First-principles data

hexagonal La3NiPd2Sn3 in #189 | r2SCAN | E_f -0.89 eV per atom
tetragonal ordered InAs0.25Sb0.75 in #121 | r2SCAN | E_f -0.27 eV per atom
monoclinic AgAsBiCuSr2 in #8 | PBEsol | E_f -0.66 eV per atom
monoclinic Ga2Se3TeZn in #5 | SCAN (remark: doubtful: it includes the strain energy of another functional's geometry) | E_f -0.61 eV per atom
monoclinic Hf3Ni2Si4 in #12 | PET-OMat-S (machine-learned potential) | E_f -0.77 eV per atom
tetragonal PtRh2Ru in #119 | r²SCAN+SOC | E_f 0.00 eV per atom
monoclinic Br4K2Sn in #12 | r2SCAN | E_f -1.58 eV per atom
monoclinic Au2Ca2GaMg3 in #8 | WC (remark: doubtful: it includes the strain energy of another functional's geometry) | E_f -0.54 eV per atom
hexagonal GePd3Si2Ti3 in #174 | mBEEF | E_f -0.84 eV per atom
In4B4P2Sb3As3 in Fmm2 | PET-OMAD-S (machine-learned potential) | E_f 0.19 eV per atom
monoclinic NiPtSi2 in #11 | LDA | E_f -0.67 eV per atom
trigonal MnNi3Zn2 in #164 | HSE06 (remark: doubtful: it includes the strain energy of another functional's geometry) | E_f -0.28 eV per atom
orthorhombic ordered Sn0.5Ge0.25Si0.25 in #24 | HSE06 | E_f 0.09 eV per atom
V4Fe5Ga in P4/mmm | LDA (remark: doubtful: it includes the strain energy of another functional's geometry) | E_f -0.25 eV per atom
Pd4Si in Fdd2 | optB88-vdW (remark: doubtful: it includes the strain energy of another functional's geometry) | E_f -0.35 eV per atom
orthorhombic ordered Rb2Al2.5In0.5 in #44 | HSE06 | E_f 0.00 eV per atom